Simulation summary

filled skutterudite Pt$_{4}$SrGe$_{12}$, Au on the Pt site (Au$_\text{Pt}$), with 12.5% gold / optB88-vdW / density of electronic states g(E) within roughly 0.4 eV on either side of the Fermi level: 0.508 states/eV per atom